Computed values

PBEsol gives BaLiOH (#129) a mh* (harmonic average over directions) of 0.903 m0, a VRH shear modulus G of 35.89 GPa, an aggregate Young's modulus Y (VRH) of 89.08 GPa, a C11 of 103.7 GPa and a C12 of 54.24 GPa. HSE06 predicts that Cu2HgGeS3Te (Cm) (remark: doubtful) has a mh* (harmonic average over directions) of 0.390 m0. r2SCAN gives ordered Ga₀.₅Al₀.₅As₀.₅P₀.₂₅Sb₀.₂₅ (#3) a mh* (harmonic average over directions) of 0.193 m0, a maximum phonon frequency at Γ (simulation cell) of 391.6 cm^-1 and a Ga₂Al₂As₃Sb–Ga₂Al₂P₃Sb mixing energy (Cmm2 endmembers as reference) of 2.764 meV per atom. r2SCAN predicts that CdCsAs (#129) has a mh* (harmonic average over directions) of 0.457 m0.